Computed values

Task: estimate the DFT-PBEsol result for TiO₂ in the rutile structure with Sc on 1 of the Ti sites and Li on 1 of the interstitial sites in 16 formula units (lowest arrangement found, stress-free, space group P1) (remark: not checked against measurements; the rutile cell can't hold a distortion that may lower it).
Answer: lowest zone-centre optical mode frequency (49-atom cell, LO–TO splitting neglected) 57 cm-1 and highest long-wavelength optical phonon frequency (49-atom cell, no longitudinal-transverse splitting) 799 cm-1

Q: What does DFT-PBEsol give for an anatase-phase TiO₂/GeO₂ superlattice with (100) interfaces (3 and 1 cation planes in turn, stress-free, space group Pmma) (remark: not checked against measurements)?
A: The lowest zone-centre optical mode frequency (48-atom cell, LO–TO splitting neglected) is 71 cm-1 and the highest long-wavelength optical phonon frequency (48-atom cell, no longitudinal-transverse splitting) is 813 cm-1.